Formula & Symmetry & Theory & Largest long-lived d-shell local moment in the paramagnetic state [Bohr magnetons] & Largest instantaneous d-shell magnetic moment [Bohr magnetons] & Effective mass enhancement \\
\hline
BeCuS2 & P-4m2 & PBEsol+DMFT & 0.035 & 0.495 & 1.026 \\